DFT results

According to PBE0-D3(BJ), the gas-phase reaction MnCp(CO)2(thf) → MnCp(CO)2 + THF (thf: tetrahydrofuran) has a Mn-O internuclear distance to the outgoing ligand in the undissociated reactant of 2.079 Å, a total Wiberg-Mayer bond index to the leaving ligand of 0.25, a relaxed force constant of the dissociating bond of 108 N/m, a QTAIM charge of the leaving ligand in the reactant of 0.06 e and an electronic dissociation energy to unrelaxed fragments of 121 kJ/mol.